{"formula": "bare buckled-dimer Ge(100)-p(2×2) + O (0.8 nm⁻²)", "case": "recoil ejection of O from the surface, O recoil perpendicular to and away from the surface, outermost site, 2 O–Ge surface bonds, cell area 1.28 nm², 0 K", "xc": "r2SCAN molecular dynamics", "remark": "this method missed its lab check on differences between elements' cohesive energies; from the kinematics of one elastic head-on hit from behind, so not a sputtering threshold", "E_min for He ions to deliver the threshold recoil [eV]": 10.5, "E_min for Ne ions to deliver the threshold recoil [eV]": 6.82, "E_min for Ar ions to deliver the threshold recoil [eV]": 8.24, "E_min for Kr ions to deliver the threshold recoil [eV]": 12.5, "E_min for Xe ions to deliver the threshold recoil [eV]": 17.4, "electron beam energy at the knock-on threshold [keV]": 46.9}
{"formula": "Si(110), with one H on each top Si atom", "case": "recoil ejection of H from the surface, kick 25° from the outward normal at a random open azimuth to the H atom, which has 1 H-Si bond to the surface and is outermost, 1.25 nm² cell at 0 K", "xc": "r2SCAN molecular dynamics", "remark": "this method missed its lab check on differences between elements' cohesive energies; from the kinematics of one elastic head-on hit from behind, so not a sputtering threshold", "E_min for He ions to deliver the threshold recoil [eV]": 5.70, "E_min for Ne ions to deliver the threshold recoil [eV]": 20.2, "E_min for Ar ions to deliver the threshold recoil [eV]": 38.2, "E_min for Kr ions to deliver the threshold recoil [eV]": 78.0, "E_min for Xe ions to deliver the threshold recoil [eV]": 121, "electron beam energy at the knock-on threshold [keV]": 1.68}